{"compound": "clean Mo(110) vs. amorphous TiO2 with 4.1 OH/nm²", "system": "initial uptake of Mo(CO)6 with no inhibitor, precursor pressure at the surface 10 Pa", "method": "transition-state theory on rev-vdW-DF2//r2SCAN+rVV10 (no better than guessing on published processes)", "remark": "this method missed its lab check on sticking probabilities; first steps on ideal surfaces, not a film's selectivity; one patch of a glass that a learned potential made; this approach missed its lab check on selectivity; uptake on Mo(110) may be too high", "log10 of the uptake rate on Mo(110) over that on TiO2 (150 °C)": 14.4, "log10 of the uptake rate on Mo(110) over that on TiO2 (250 °C)": 12.4, "log10 of the uptake rate on Mo(110) over that on TiO2 (350 °C)": 11.1}